DFT results

[RPBE] copper at the Σ5 (310)[001] symmetric tilt grain boundary in bcc molybdenum, one solute per 0.78 nm² of boundary area (remark: only its sign in r2SCAN was checked against measurements): Rice-Wang strengthening energy per solute atom (positive = strengthening, negative = embrittling), solute in its most stable site on either fracture surface = -1.11 eV
[RPBE] S solute at the Σ13 (510)/[001] symmetrical tilt grain boundary of fcc Cu, one solute per 0.98 nm² of boundary area (remark: only its sign in r2SCAN was checked against measurements): Rice-Wang embrittlement energy per solute atom, signed negative for embrittlers and positive for cohesion enhancers, solute not redistributed after cleavage = -1.49 eV